Q: What does r²SCAN give for SrCu2GeP (I4mm)?
A: The ΔEf is -0.54 eV atom⁻¹.

Task: estimate the r²SCAN result for W2CrMn5B2 (P4/mbm).
Answer: ΔEf -0.08 eV atom⁻¹

Q: What does r²SCAN give for BaNi3 (R-3m)?
A: The ΔEf is 0.02 eV atom⁻¹.

Task: estimate the r²SCAN+rVV10 result for Ac4N2Se2S (C2/m).
Answer: ΔEf -2.08 eV atom⁻¹

Q: What does r²SCAN give for W2Ni6Ru (C2/m)?
A: The ΔEf is 0.02 eV atom⁻¹.

Task: estimate the r²SCAN result for beta-Cu2P2O7.
Answer: ΔEf -1.81 eV atom⁻¹

Q: What does r²SCAN give for TiPd4Au5 (P-1)?
A: The ΔEf is -0.28 eV atom⁻¹.

Q: What does r²SCAN give for Ni3PdZn4 (R-3m)?
A: The ΔEf is -0.30 eV atom⁻¹.